Computed values

With r2SCAN meta-GGA, we obtain for a (0001)-oriented trigonal NiSi₃As surface (space group P3̄m1) (spin-unpolarized) a γ_surf of 0.0 J/m2. Calculations on a (101̄1)-oriented trigonal SrAl₂H₂ surface (space group P3̄m1) with r2SCAN+rVV10 yield a γ_surf of 1.0 J/m2. Calculations on a (001)-oriented triclinic Mg₃PdGe₄O₁₂ surface (space group P1) with r2SCAN meta-GGA (remark: may be polar) yield a γ_surf of 1.0 J/m2. With r2SCAN meta-GGA, we obtain for a (213̄0)-oriented hexagonal DyCoSi₃ surface (space group P6̄m2) (spin-unpolarized) a γ_surf of 1.6 J/m2. Calculations on the (10-10) surface of Mg2Ga (space group P-62c) with r2SCAN meta-GGA yield a γ_surf of 0.8 J/m2. With r2SCAN meta-GGA, we obtain for a (112̄0)-oriented rhombohedral SnMo₆S₈ surface (space group R3̄) a γ_surf of 0.5 J/m2. With r2SCAN+rVV10, we obtain for the (001) surface of KCoO2 (space group P4/nmm) a γ_surf of 0.3 J/m2. With r2SCAN+rVV10, we obtain for a (111)-oriented orthorhombic CsN₃ surface (space group Pnma) a γ_surf of 0.2 J/m2. Calculations on a (112̄2)-oriented hexagonal Hf₃Nb₂Ga₃ surface (space group P6₃/mcm) with r2SCAN meta-GGA yield a γ_surf of 2.2 J/m2. With DFT (PBE), we obtain for a (110)-oriented cubic LaCu surface (space group Pm3̄m) a γ_surf of 0.7 J/m2. Calculations on a (0001)-oriented hexagonal SrHfS₂ surface (space group P6₃/mmc) with r2SCAN meta-GGA yield a γ_surf of 1.0 J/m2. With r2SCAN meta-GGA, we obtain for a (110)-oriented zinc blende HgSe surface (space group F4̄3m) a γ_surf of 0.2 J/m2. With DFT (PBE), we obtain for a (0001)-oriented trigonal RbCu₄S₄ surface (space group P3̄m1) a γ_surf of 0.3 J/m2. Calculations on the (0001) surface of CsLi2Pt3 (space group P6/mmm) (another cut) with DFT (PBE) yield a γ_surf of 1.2 J/m2. Calculations on a (101)-oriented orthorhombic Pt₃Cd surface (space group Pmma) with DFT (PBE) yield a γ_surf of 1.3 J/m2. Calculations on the (110) surface of LiPt2Sn (space group Fm-3m) with DFT (PBE) yield a γ_surf of 0.6 J/m2. Calculations on a (0001)-oriented Hf₂CS MAX phase surface with r2SCAN+rVV10 yield a γ_surf of 1.9 J/m2. With r2SCAN meta-GGA, we obtain for a (101̄2)-oriented hexagonal PmPdAs surface (space group P6₃/mmc) a γ_surf of 1.1 J/m2. Calculations on the (101) surface of Ir3Ga (space group I4/mmm) with r2SCAN meta-GGA yield a γ_surf of 2.3 J/m2. With DFT (PBE), we obtain for the (221) surface of AcPt (space group Pm-3m) a γ_surf of 0.7 J/m2. Calculations on a (0001)-oriented hexagonal Nb₅Se₆S₄ surface (space group P6̄m2) with DFT (PBE) yield a γ_surf of 0.0 J/m2. With r2SCAN meta-GGA, we obtain for the (110) surface of Ac2NiCu (space group Fm-3m) (no spin) a γ_surf of 0.7 J/m2. Calculations on the (001) surface of AcPdN (space group P42/mmc) (another cut) with r2SCAN meta-GGA yield a γ_surf of 1.6 J/m2. Calculations on a (101)-oriented tetragonal Y₂MgNi₂ surface (space group P4/mbm) (spin-unpolarized) with r2SCAN meta-GGA yield a γ_surf of 1.3 J/m2. Calculations on a (101̄1)-oriented hexagonal AcInSi surface (space group P6̄m2) with r2SCAN meta-GGA yield a γ_surf of 0.6 J/m2. With r2SCAN+rVV10, we obtain for a (111)-oriented cubic SrPd₃H surface (space group Pm3̄m) a γ_surf of 0.9 J/m2. Calculations on a (010)-oriented orthorhombic Li₅Pt₂ surface (space group Cmmm) (another termination) with DFT (PBE) (remark: perhaps lowered by a distortion) yield a γ_surf of 0.6 J/m2. With r2SCAN+rVV10, we obtain for a (101)-oriented tetragonal Ba₂ZnAsN surface (space group P4/mmm) a γ_surf of 0.5 J/m2. With r2SCAN meta-GGA, we obtain for a (101̄0)-oriented rocksaline MgMoN₂ surface a γ_surf of 2.6 J/m2. Calculations on a (110)-oriented B2 RuGa surface with r2SCAN meta-GGA yield a γ_surf of 1.9 J/m2. Calculations on a (311)-oriented cubic CaLaNi₄ surface (space group F4̄3m) (spin-unpolarized) with r2SCAN+rVV10 yield a γ_surf of 1.4 J/m2. Calculations on a (101)-oriented tetragonal Pt₅Si₂ surface (space group I4/mmm) with r2SCAN meta-GGA yield a γ_surf of 1.7 J/m2.